Calculated properties

crystal  symmetry  case  theory  result
TiCoNi2  P4/mmm  -2% biaxial strain parallel to (001)  DFT-PBEsol  V/N 10.9 Å^3/atom
ordered NiGe0.4Si0.6  P2/m  -  MACE-MPA-0 (machine-learned potential)  formation energy from the elements -0.22 eV per atom